Calculated properties

V2Al3 in C2/m, no. 12, point defect v_V[0], calculated in a cell of 30 atoms by GGA-PBEsol -> density of states within about 0.4 eV of the Fermi level 0.589 states/eV per atom
Ta4WSe10, point defect Sb_Ta (site 4 of 4) in a sheet, 1 out of 8 by r²SCAN+SOC -> density of states within about 0.4 eV of the Fermi level 0.371 states/eV per atom
As2SSe2 in R-3m, no. 166, 2D slab, 1-layer-thick film by TM (remark: doubtful: it includes the strain energy of another functional's geometry) -> formation energy -0.10 eV per atom
MgCdSe2(010) surface in Cm, no. 8, 10.6 Å thick film by r²SCAN -> ionization potential 6.24 eV
BaIrPtGa2 in P4/nmm, no. 129, point defect Pt_Ir[0], calculated in a cell of 30 atoms by MVS -> density of states within about 0.4 eV of the Fermi level 0.409 states/eV per atom
MgIn2ZnSn2 in Ibam, no. 72 by r²SCAN+rVV10 -> volume 24.1 Å³ per atom
Ta5WMo6 in Immm, no. 71, point defect V_Mo[0] (next to 7 Ta and 1 W), calculated in a cell of 24 atoms by r²SCAN -> density of states within about 0.4 eV of the Fermi level 0.721 states/eV per atom
ThCr2Si2-type LaCo2Si2, point defect Ni_Co, 1 out of 10 by MACE-MPA-0 (machine-learned potential) -> substitution energy -0.06 eV
Zr3Rh2AuAl3 in P-62m by PBEsol+DMFT -> largest lasting moment of a d shell in the paramagnet 0.035 μB, largest instantaneous moment of a d shell 1.221 μB
Fr2NaFeCl6 in Fm-3m, no. 225 by HSE -> formation energy -1.71 eV per atom
Ca3LaPt8 in P3m1, no. 156, point defect V_Pt[0] (site 1 of 4), 36-atom supercell, elemental reference states by HSE (remark: doubtful: it includes the strain energy of another functional's geometry) -> formation energy 1.55 eV
AlB2-type YbB2, point defect Ga_B, 1 out of 36 by HISS (remark: doubtful) -> density of states within about 0.4 eV of the Fermi level 0.281 states/eV per atom
Nd2O2S(10-11) surface in P-3m1, no. 164, 6.0 Å thick film by MACE-MPA-0 (machine-learned potential) -> surface energy 1.31 J/m²
V10Co(001) surface in C2/m, no. 12, 11.1 Å thick film by r²SCAN -> density of states within about 0.2 eV of the Fermi level 1.142 states/eV per atom
SrCa2Cu9(100) surface in C2/m, no. 12, 12.6 Å thick film by r²SCAN -> mean distance to the nearest neighbour 2.599 Å, distance between the film's outermost nuclei 11.72 Å, shortest distance between two atoms 2.451 Å
BiPO4(100) surface in Cmcm, no. 63, 7.0 Å thick film by MACE-MPA-0+D3(BJ) (machine-learned potential) -> surface energy 0.63 J/m²